Simulation summary

Formula  Space group  Functional  Remark  Result
Mg2Zn3S4Se  I-4m2  r2SCAN meta-GGA  doubtful: two programs disagree under PBEsol  softest optical mode frequency at q = 0 (negative if unstable) 59.84 cm-1
Pt4Pd3Al  I4/mmm  SevenNet-0 (machine-learned potential)  -  atomic volume 15 Å^3/atom
GaAl3P3N  Pmm2  r2SCAN meta-GGA  -  E_f -0.7 eV per atom
famatinite-type Cu3AsSe4  -  DFT (PBEsol)  -  density of states within about 0.4 eV of the Fermi energy 0.394 states/eV per atom